formula & symmetry & system & theory & mean distance to the nearest neighbour [Å] & distance between the film's outermost nuclei [Å] & shortest distance between two atoms [Å] \\
\hline
monoclinic Mo4 Nb1 Ta2 W2 & #12 & (1 0 0) surface plane, film 6.4 angstroms in thickness & r2SCAN & 2.640 & 5.334 & 2.542 \\